Computed values

Ba_Cs in Cs2Ge3Te5 [C2/m] (1 in 6) was studied in DFT-HSE06, where its calculated energy separation between the highest filled and lowest empty states equals 0.000 eV.
In_Al (6-fold site) in Pt2Al3 [P-3m1] (1 in 27) was studied in DFT-PBEsol, where its mean density of states in a window of roughly ±0.4 eV centred on EF equals 0.199 states/eV per atom.
LaCuGa [P-62m] was studied in DFT-r2SCAN, where its mean density of states in a window of roughly ±0.2 eV centred on EF equals 0.538 states/eV per atom.
Ga_Al in MgZr6Al [P4/mmm] (1 in 4) was studied in DFT-r2SCAN, where its lattice constant a equals 4.430 angstrom, its length of lattice vector c equals 8.820 angstrom, its doped-site bond distance d_avg, averaged over the 12 nearest neighbours equals 3.093 angstrom and its volume change per atom equals -0.286 %.
Within DFT-r2SCAN, neutral Ag_V in Ag2V3S6Se [P31m] (36-atom cell) is found to have an average outward displacement of the defect's nearest neighbors of 0.172 angstrom and a maximum displacement of a host atom from its unrelaxed position of 0.362 angstrom.
A (11-20) film of ScCuO2 (about 10 Å thick, with Al for the outermost Sc) was studied in DFT-PBEsol, where its mean nearest-neighbour distance equals 1.856 angstrom, its thickness excluding van der Waals radii equals 7.809 angstrom and its nearest-neighbour distance from a substitution site to the rest of the slab equals 1.788 angstrom.
Within DFT-HSE06, neutral V_Ti (site 2 of 2) in Ti2Se3 [P21/m] (30-atom cell, Se-rich) (remark: doubtful: it includes the strain energy of another functional's geometry) is found to have a defect formation enthalpy ΔHf of -0.75 eV.
Neutral H_i in RhPt2 [I4/mmm] (27-atom cell, Pt-rich) was studied in r2SCAN+D3(BJ), where its defect formation enthalpy ΔHf equals 0.68 eV.
Within rVV10, VPt3S3Se5 [Cm] is found to have a formation enthalpy of -0.43 eV/atom.
Within DFT-PBEsol, neutral V_Te (site 7 of 7) in MgCd5ZnTe7 [R3m] (42-atom cell, from the pure elements) is found to have a defect formation enthalpy ΔHf of 2.50 eV.
Within DD-PBE0, Rh_Ge in cristobalite-type germanium dioxide [P41212] (1 in 8) (remark: doubtful) is found to have a calculated widest gap in the density of states around EF of 4.151 eV. Experiment gives undoped GeO2 (rutile, P42/mnm) a band gap of 4.68 eV.
YHfZn6 [P-6m2] was studied in PET-OMat-S (machine-learned potential), where its mean atomic volume equals 17.4 Å^3/atom.
Within SCAN, Sc2Mo2Cr7Co [Pm] (far pair) is found to have a mean density of states in a window of roughly ±0.4 eV centred on EF of 0.983 states/eV per atom.
A neutral Tl-on-Lu antisite (8-fold site) in Lu5Tl3 [P63/mcm] (32-atom cell) was studied in DFT-r2SCAN, where its average outward displacement of the defect's nearest neighbors equals 0.035 angstrom and its maximum displacement of a host atom from its unrelaxed position equals 0.064 angstrom.
Ge_Al in Ta3Ru4Al [P4/mmm] (1 in 4) was studied in DFT-HSE06, where its energy of substitution equals 1.30 eV.
Within DFT-HSE06, Sr8Sn4PO15 [Cmm2] is found to have a calculated widest gap in the density of states around EF of 1.112 eV, a calculated energy separation between the highest filled and lowest empty states of 0.691 eV and a largest local spin magnetic moment μ_spin of 0.368 μB.
Within DFT-r2SCAN, Ni4TiSi3 [Cmm2] is found to have a mean atomic volume of 11.7 Å^3/atom.
Within DFT-PBEsol, neutral O_i in Bi3TaO7 [C2221] (44-atom cell, from the pure elements) is found to have a defect formation enthalpy ΔHf of 0.59 eV.
Within DFT-PBEsol, neutral B_i in HfMoN2 [P-6m2] (32-atom cell) is found to have a mean density of states in a window of roughly ±0.4 eV centred on EF of 0.451 states/eV per atom.
Mg2NiAg(110) surface [Fm-3m] (6.7 Å film) was studied in HLE17, where its work function equals 4.34 eV.
Rb2LiRhH6(11-20) surface [P-3m1] (8.9 Å film) was studied in r2SCAN+D3(BJ), where its specific surface energy equals 0.48 J/m^2.
P substituting for N (site 2 of 4) in Sc5Al3N8 [P2/m] (1 in 16) was studied in MACE-MPA-0 (machine-learned potential), where its energy of substitution equals 4.00 eV.
HfZr4N(110) surface [P-1] (7.4 Å film) was studied in DFT-r2SCAN, where its mean nearest-neighbour distance equals 2.347 angstrom, its slab thickness d between the centres of the outermost atoms equals 6.483 angstrom and its shortest interatomic distance equals 2.144 angstrom.
Within DFT-r2SCAN, neutral Ru_Al in MgNbRuAl [F-43m] (32-atom cell) is found to have a calculated energy separation between the highest filled and lowest empty states of 0.000 eV.